First-principles data

PBE0-D3(BJ) run on gas-phase reaction Al(C2H5)2(dmap) → Al(CH3N(CH2)CH2CH(CH3)O)(C2H5) + C2H6, dmap: 1-dimethylamino-2-propoxide (remark: the same calculation in ωB97M-V missed its lab check on main-group barriers) finished: Eyring activation enthalpy at 298 K (single step) = 213.1 kJ/mol, S(TS) − S(reactants) at 298 K and 1 bar, single step = -3 J/(mol K)
ωB97M-V//PBE0-D3(BJ) run on gas-phase reaction SiMe3(OMe) + NH3 → SiMe3(NH2) + MeOH (remark: not checked against measurements; the barrier from the reactants' complex may be much higher) finished: one-step barrier height in enthalpy at 298 K with respect to the free reactants = 142.5 kJ/mol, ΔG^‡ at 298 K, 1 bar for one step, referenced to isolated reactants = 189 kJ/mol, ΔG^‡ at 500 K, 1 bar for one step, referenced to isolated reactants = 221 kJ/mol, ΔG^‡ at 700 K, 1 bar for one step, referenced to isolated reactants = 253 kJ/mol
CCSD(T)//ωB97X-D3(BJ) run on the gas-phase oxidative addition RhCl(CO)2 + HI → RhHClI(CO)2 (remark: the same calculation in ωB97M-V missed its lab check on activation energies; its basis overbinds saddles with such heavy atoms, so the barrier is probably too low) finished: ΔH‡(298 K) relative to separated reactants on the singlet surface = -59.5 kJ/mol
ωB97M(2)//PBE0-D3(BJ) run on gas-phase reaction Sb(OtBu)3 → Sb(OH)(OtBu)2 + Me2C=CH2 (remark: not checked against measurements) finished: one-step enthalpy of the transition state relative to the reactants at 298 K = 226.4 kJ/mol